GaInAg$_2$S$_4$ (I$\bar{4}$) by r2SCAN+rVV10 => energy of formation -0.59 eV/atom
V$_4$NiCuO$_{12}$ (P$\bar{1}$) by r2SCAN+U => shear modulus 38 GPa, Young's modulus 93 GPa
HfFe2Si2 (Pbcm) by DFT (r2SCAN) => largest atomic moment 2.11 μB, magnetisation 0.00 T, size of the spin polarisation at Fermi level 0.00 %, lead of parallel spins over the best other order -57 meV per magnetic atom
(201)-oriented NbTaO$_5$ surface (Pnma) by DFT (r2SCAN) => surface energy 0.58 J/m2